tetragonal BaAl2Sn2 (P4/nmm, no. 129), neutral missing Ba atom (v_{Ba}), 30-atom supercell | r2SCAN+SOC | electronic DOS in a window of about ±0.4 eV centered on the Fermi energy 0.311 states/eV per atom
tetragonal Mg4YPt2 (P42/mnm, no. 136), neutral antisite Mg on the Y sublattice (Mg_{Y}), 28-atom supercell | DFT (r2SCAN) | maximum host-atom displacement 0.292 Å